Calculated properties

HfScAu₈Zn₂ (P-1), under 1.5 GPa pressure / r2SCAN / lowest optical phonon at the zone centre (negative if imaginary) 41.06 cm⁻¹
SrAuCuSi₂ (I-4m2) / r2SCAN / lowest optical phonon at the zone centre (negative if imaginary) 70.83 cm⁻¹
ordered In₀.₂Al₀.₈Sb (Cm) / r2SCAN / lowest optical phonon at the zone centre (negative if imaginary) 46.23 cm⁻¹ / mean electronic relative permittivity 10.92 / long-wavelength refractive index (mean over directions) 3.305
ordered Hf₀.₅Ti₀.₅Te₃ (Pm) / rVV10 / lowest optical phonon at the zone centre (negative if imaginary) 31.87 cm⁻¹
RhCu₃Al₄ (P4/mmm) / PBEsol / lowest optical phonon at the zone centre (negative if imaginary) 93.52 cm⁻¹
Sc₂InAlN₄ (P2/m) / SG4 / lowest optical phonon at the zone centre (negative if imaginary) 149.9 cm⁻¹
InB3As2Sb2 (R3m) / PBEsol / lowest optical phonon at the zone centre (negative if imaginary) 40.05 cm⁻¹
K₃RbAg₂Bi₂ (Pm) / PET-OMat-S+D3(BJ) (machine-learned potential) / lowest optical phonon at the zone centre (negative if imaginary) 43.59 cm⁻¹
BaFe₂SbAs (I4mm) / PBEsol / lowest optical phonon at the zone centre (negative if imaginary) 96.27 cm⁻¹
MgCaZn₃O₅ (Imm2) / PBEsol / lowest optical phonon at the zone centre (negative if imaginary) 69.60 cm⁻¹ / mean electronic relative permittivity 4.194 / long-wavelength refractive index (mean over directions) 2.048
HfO₂ (P4₂/nmc), sheared by +5.4% between the [001] and [110] axes / HSE06 / lowest optical phonon at the zone centre (negative if imaginary) 92.97 cm⁻¹
α-Sr₂VO₄, under biaxial strain of +0.8% in the (100) plane / MACE-MPA-0 (machine-learned potential) / lowest optical phonon at the zone centre (negative if imaginary) 92.69 cm⁻¹
Cu₂SnSSe₂ (Cmc2₁) / PBEsol / lowest optical phonon at the zone centre (negative if imaginary) 41.31 cm⁻¹
Ba₂SrMgS₄ (P2/m) / r2SCAN / lowest optical phonon at the zone centre (negative if imaginary) -46.21 cm⁻¹ / mean electronic relative permittivity 4.692 / long-wavelength refractive index (mean over directions) 2.166
Cu₂ScAlSe₄ (I-42m), under biaxial strain of +0.5% in the (001) plane / r2SCAN / lowest optical phonon at the zone centre (negative if imaginary) 56.58 cm⁻¹ / mean electronic relative permittivity 7.533 / long-wavelength refractive index (mean over directions) 2.745
CdTiTeO6 (P312) / MACE-MPA-0 (machine-learned potential) / lowest optical phonon at the zone centre (negative if imaginary) 82.57 cm⁻¹
15R-SiC (R3m), [11-20] axis strained by +1.6%, remaining dimensions unchanged / HSE06 / lowest optical phonon at the zone centre (negative if imaginary) 168.7 cm⁻¹
TlAsSe₂ (R3m) / MACE-MPA-0 (machine-learned potential) / lowest optical phonon at the zone centre (negative if imaginary) 43.46 cm⁻¹
PbZnSe₂ (Cm), at the lattice parameters of CdZnSe₂ / PET-OMAD-S (machine-learned potential) / lowest optical phonon at the zone centre (negative if imaginary) 39.59 cm⁻¹
Ag₂CdThTe₄ (P2/m) / PET-MAD-S 1.6 (machine-learned potential) / lowest optical phonon at the zone centre (negative if imaginary) -27.89 cm⁻¹
MoSi2-type Ti₂Zn / HISS / lowest optical phonon at the zone centre (negative if imaginary) 203.2 cm⁻¹
TiSnPtSe6 (P3m1) / r²SCAN+D3(BJ) / lowest optical phonon at the zone centre (negative if imaginary) 19.83 cm⁻¹
Ni2CuGa (P4/mmm) / r2SCAN / lowest optical phonon at the zone centre (negative if imaginary) 157.7 cm⁻¹
TiNb2Al9 (Fmmm) / PBEsol / lowest optical phonon at the zone centre (negative if imaginary) 126.9 cm⁻¹ / electron-phonon coupling constant λ 0.141 / electrons' mean free path at 300 K 14.63 nm
MnPd₇ (Fm-3m), at the lattice parameters of MnFe₇ / MACE-MPA-0 (machine-learned potential) / lowest optical phonon at the zone centre (negative if imaginary) 142.7 cm⁻¹
Hg₂Mg₄SeTe₅ (P3m1), ε_[11-20] = +1.6%, uniaxial / PBEsol / lowest optical phonon at the zone centre (negative if imaginary) 15.06 cm⁻¹
GaAlBP3 (Imm2), on the lattice of GaAlBAs3 / PBEsol / lowest optical phonon at the zone centre (negative if imaginary) 113.2 cm⁻¹
ordered GeSe₀.₅Te₀.₅ (R3m), ε_[1-100] = -1.5%, uniaxial / rVV10 / lowest optical phonon at the zone centre (negative if imaginary) 44.06 cm⁻¹
ScNi₄Au (F-43m) / SOGGA / lowest optical phonon at the zone centre (negative if imaginary) 122.4 cm⁻¹
FrFeF6 (R-3m), on the lattice of FrRuF6 / PBEsol / lowest optical phonon at the zone centre (negative if imaginary) 17.57 cm⁻¹
TaNbGe (Fmmm), ε_[001] = -2%, uniaxial / PBEsol / lowest optical phonon at the zone centre (negative if imaginary) 77.37 cm⁻¹
V6GeSn (Pm-3) / PBEsol / lowest optical phonon at the zone centre (negative if imaginary) 119.6 cm⁻¹